First-principles data

P63/mmc PtSn(10-10) on Pnma LaScO3(100) by r²SCAN+rVV10 (remark: this method failed a lab check: work of separation) -> ideal work of separation 1.05 J m-2
NbS2/1L-WSSe (S side down) by r²SCAN+rVV10 with HSE06 band edges (remark: this method failed a lab check: a barrier's change between two contacts, against spectra) -> barrier height ΦBn 1.77 eV, barrier height ΦBp 0.160 eV
LaYO3(100) on BaCu2O2(001), coincidence cell 2 by r²SCAN+rVV10 -> ideal work of separation 1.15 J m-2, shortest nearest-neighbor distance across the interface 1.86 angstrom, interface dipole Δ 0.768 eV
Au(110) on Cu2ZnSiTe4(110), coincidence cell 3 by r²SCAN+rVV10 -> shortest nearest-neighbor distance across the interface 2.59 angstrom, interface dipole Δ -0.175 eV